Simulation summary

[GGA-PBEsol] Sr3Ti2SnO9 (P-3m1): static permittivity = 127.8
[r²SCAN] Tl3NbO4 (Imm2), external pressure of 2 GPa: volume = 20.0 Å³/atom
[LDA] Sn7C (Pmm2), +1.5% [001] uniaxial strain (remark: without LO-TO splitting): top optical phonon = 503 cm-1
[rVV10] ordered W0.5Mo0.5S1.5Te0.5 (P3m1) (remark: without LO-TO splitting): top optical phonon = 426 cm-1